Simulation summary

Pd2Pt2SiGe3 (space group I4mm, No. 107) by PW91 → density of electronic states g(E) within roughly 0.4 eV on either side of the Fermi level 0.219 states/eV per atom